Relaxed structures from a DFT study of a free-standing (100) film of 8 cation layers cut from tetragonal (P42/nmc) ZrO2; indexed on a 3.6 × 3.6 × 5.2 Å cell, with 1 H2O taken up on each face per 37 Å² cell

They can include metastable forms, forms that only their symmetry keeps from distorting, and reference structures, such as a clean host or a free molecule. Many lattices were held, and may come from another functional. Learned potentials proposed many of the starting structures, and made any amorphous part.

A film (4 H, 34 O and 16 Zr atoms), relaxed in r2SCAN+rVV10:
54
Lattice="5.2038 0 0 0 7.1895 0 0 0 31.6" pbc="T T F"
H 3.493 3.712 6.985
H 3.235 1.378 7.559
O 3.069 3.162 7.646
O 3.257 0.484 7.95
O 1.214 5.246 9.247
Zr 2.455 3.599 9.484
Zr 2.435 6.952 9.542
O 3.696 5.312 9.574
O 1.446 1.737 9.697
O 3.944 3.138 10.884
Zr 5.121 5.259 10.959
O 3.835 0.184 11.17
O 1.181 6.874 11.329
Zr 0.232 1.699 11.363
O 1.307 3.733 11.445
O 1.695 1.641 12.82
O 4.189 5.123 12.798
Zr 2.806 7.128 13.045
Zr 2.735 3.522 13.064
O 4.23 1.951 13.212
O 1.748 5.428 13.463
O 4.134 7.001 14.632
O 1.393 3.322 14.699
Zr 0.172 5.361 14.756
O 1.45 0.208 15.046
Zr 0.02 1.735 15.023
O 3.975 3.774 15.049
O 3.834 1.62 16.565
Zr 2.58 3.663 16.584
O 1.159 5.194 16.57
Zr 2.423 0.037 16.865
O 1.21 2.076 16.918
O 3.681 5.591 16.967
O 0.844 7.16 18.153
O 3.565 3.452 18.4
Zr 5.061 1.876 18.547
Zr 4.99 5.459 18.572
O 3.606 0.27 18.814
O 0.892 3.755 18.797
O 1.288 1.665 20.169
Zr 2.36 3.698 20.249
O 1.413 5.713 20.283
O 3.962 5.213 20.445
Zr 2.677 0.14 20.656
O 3.854 2.258 20.724
O 1.147 3.661 21.918
O 4.101 0.086 22.04
Zr 0.137 1.799 22.127
Zr 0.16 5.636 22.071
O 1.379 0.153 22.366
O 4.547 4.92 23.668
O 4.718 2.24 23.961
H 4.564 4.025 24.057
H 4.281 1.692 24.615

A film (4 H, 34 O and 16 Zr atoms), relaxed in r2SCAN+rVV10:
54
Lattice="5.2038 0 0 0 7.1895 0 0 0 31.5" pbc="T T F"
H 3.488 3.329 6.994
H 3.157 5.658 7.357
O 3.027 3.901 7.614
O 3.177 6.581 7.681
O 1.231 1.685 9.143
Zr 2.504 0.018 9.366
O 3.723 1.755 9.44
Zr 2.418 3.359 9.44
O 1.484 5.301 9.595
Zr 5.133 1.657 10.843
O 3.971 6.771 10.806
O 3.847 3.804 11.037
O 1.192 3.27 11.246
O 1.323 0.135 11.324
Zr 0.261 5.306 11.26
O 4.211 1.56 12.69
O 1.737 5.246 12.697
Zr 2.832 3.536 12.93
Zr 2.758 7.121 12.955
O 4.261 5.539 13.104
O 1.778 1.83 13.359
O 4.126 3.408 14.548
Zr 0.187 1.773 14.631
O 1.395 6.914 14.584
O 3.973 0.188 14.933
O 1.444 3.805 14.93
Zr 0.017 5.334 14.932
Zr 2.575 0.074 16.473
O 1.141 1.598 16.457
O 3.819 5.227 16.46
Zr 2.417 3.635 16.752
O 1.198 5.678 16.81
O 3.656 1.994 16.876
O 0.836 3.569 18.039
O 3.556 7.046 18.295
Zr 5.052 5.476 18.445
Zr 4.983 1.869 18.463
O 0.884 0.166 18.69
O 3.599 3.871 18.707
Zr 2.353 0.109 20.14
O 1.281 5.263 20.06
O 1.404 2.124 20.175
O 3.954 1.623 20.338
Zr 2.671 3.737 20.548
O 3.848 5.857 20.615
O 1.139 0.071 21.808
O 4.094 3.685 21.933
Zr 0.153 2.047 21.966
Zr 0.131 5.399 22.018
O 1.373 3.752 22.259
O 4.549 1.332 23.567
O 4.712 5.84 23.852
H 4.565 0.436 23.953
H 4.276 5.291 24.506
